1. V4Au2C3 in P-3m1, (0001) surface: r²SCAN ΔE_ads of undissociated H2O at the r²SCAN level -0.24 eV